Simulation summary

With GGA-PBEsol, we obtain for the (110) surface of Ca3CdO4 (space group P4/mmm) (t_film = 11.9 Å) an ionisation energy of 4.19 eV.

Calculations on the (001) surface of monoclinic ZrO2 (space group P21/c) (t_film = 5.2 Å) with HSE06@PBE yield an ionisation energy of 8.33 eV.

With GGA-PBEsol, we obtain for the (110) surface of rock-salt RbBr (t_film = 4.8 Å) an ionisation energy of 5.72 eV.

With HSE06@PBE, we obtain for the (0001) surface of phenacite-type Ge3N4 (t_film = 7.7 Å) an ionisation energy of 6.80 eV.